| Compound | Space group | System | Method | Remark | Result |
|---|---|---|---|---|---|
| GeH4 on hydroxylated monoclinic HfO2(-111) with 2.3 terminal and 2.3 bridging OH per nm² | - | adsorbed as the whole molecule, 0.76 per square nanometre | HSE06-D3//r²SCAN+rVV10 | not checked against measurements | adsorption energy E_ads (negative = exothermic) -0.53 eV |
| cadmium telluride (CdTe) | F-43m | substitutional As on the Te site at the (111) intrinsic stacking fault, charge state -1 | r²SCAN | - | Bader charge of As at the site nearest the fault plane -0.75 e; distance between arsenic and its closest atom, for As on the site nearest the fault plane 2.584 Å; QTAIM charge of As at a site remote from the fault -0.74 e; dNN(As) far from the fault 2.581 Å |
| dissociation step *COH → *OH + *C on the (110) facet of IrAl terminated by both Al and Ir | - | - | r²SCAN+rVV10//rev-vdW-DF2 | not checked against measurements | ΔrE for separately adsorbed species 0.37 eV |
| surface reaction SiHF2_ads → SiF2_ads + H_ads on NiSi(010) terminated by both Ni and Si atoms (axis convention b < a < c) | - | - | r²SCAN+rVV10//rev-vdW-DF2 | the same calculation in rev-vdW-DF2 missed its lab check | ETS − EIS, with the adsorbed reactant as initial state 0.26 eV |
| Al3Zr | I4/mmm | antisite disorder, D023 structure, long-range order parameter 0.90, where 1 is ordered and 0 random | GGA-PBEsol | - | density of states at the Fermi level 0.33 states/(eV atom); total energy per atom referenced to the perfect lattice 0.068 eV/atom |
| the gas-phase ligand exchange Nb(CH3)3Cl2 + SiH2Cl2 → Nb(CH3)2Cl3 + SiH2ClCH3 | - | - | r²SCAN-D4//ωB97X-D3(BJ) | not checked against measurements | enthalpy of reaction at 298 K -67.7 kJ mol⁻¹ |
| AlClI2 adsorbed on the Al-terminated Al3Ti(110) surface | - | - | RPBE//rev-vdW-DF2 | the same calculation in rev-vdW-DF2 missed its lab check on binding energies; some starts fell apart, so it may be short-lived | G_ads (harmonic), 10 Pa, 200 °C 0.05 eV; G_ads (harmonic), 10 Pa, 300 °C 0.32 eV; G_ads (harmonic), 10 Pa, 400 °C 0.59 eV |
| amorphous InGaZnO4 of low density (5.24 g/cm³) | - | O atom (neighbours Zn at 1.98 Å (which has 4 O), Zn at 2.04 Å (4 O), In at 2.16 Å (4 O), In at 2.17 Å (5 O); 3.47 Å from the defect) at an O vacancy holding one H (charge -1; as H on metal; the missing O was bonded to 1 In, 1 Ga and 1 Zn; nearest metals Ga at 1.7 Å, Zn at 1.9 Å, Zn at 2.9 Å, In at 3.2 Å and In at 3.6 Å) | LAK ΔSCF on r²SCAN geometries | not checked against measurements; a learned potential made the glass; it may ionize in a larger cell; metals trap two of the electrons, and in HSE06 such forms are almost never as stable as charge +1; without the cell's charged background, about 0.2 eV higher per unit of positive charge | EB(O 1s) − ⟨EB(O 1s, defect-free film)⟩ -1.03 eV |